Calculated properties

We ran r²SCAN on beryllium cadmium sulfide (BeCd₄S₅) (I4̄) and found that its heat of formation is -0.9 eV per atom. When a two-dimensional (2D) nanosheet of SiSbSe₃ (R3̄) (layer count 1) is calculated with r²SCAN+D3(BJ), the heat of formation is -0.3 eV per atom. When Mg₆Ca₃Sb₂PAs₃ (P31m) is calculated with r²SCAN, the heat of formation is -1.0 eV per atom. We ran r²SCAN on the Ca-Pt-Sn compound Ca₂Pt₂Sn (Immm) and found that its heat of formation is -1.0 eV per atom. We ran r²SCAN+rVV10 on SrGaP (Pnma) and found that its heat of formation is -1.0 eV per atom. We ran MS2 on MgBa₂S₂I₂ (I4/mmm) and found that its heat of formation is -2.0 eV per atom. When a two-dimensional (2D) nanosheet of GaIn₃Se₃S (Pmc2₁) (layer count 1) is calculated with PET-OMat-S+D3(BJ) (machine-learned potential), the heat of formation is -0.5 eV per atom. When Al₄RbK₃As₄O₂ (P1) is calculated with SevenNet-0+D3(BJ) (machine-learned potential), the heat of formation is -1.1 eV per atom. When PtPdFe₂Hf₄Sb₄ (I4̄) is calculated with HSE, the heat of formation is -0.6 eV per atom. We ran r²SCAN on MoZrTi₂SeS₇ (Cm) (remark: doubtful: it includes the strain energy of another functional's geometry) and found that its heat of formation is -1.3 eV per atom. When Be₂GeSiAsP₃ (P1) is calculated with GGA-PBEsol, the heat of formation is -0.3 eV per atom. When CuI2Cl (P21/m) is calculated with LDA, the heat of formation is -0.7 eV per atom. We ran GGA-PBEsol on Hf2Cu2Ga (P4/mbm) and found that its heat of formation is -0.3 eV per atom. When BiCaO₂I (Cmcm) is calculated with r²SCAN, the heat of formation is -2.0 eV per atom. We ran HSE on InGa5As3Sb3 (Cm) and found that its heat of formation is -0.3 eV per atom. We ran r²SCAN on Mg2Cd3Te5 (I-4m2) and found that its heat of formation is -0.8 eV per atom.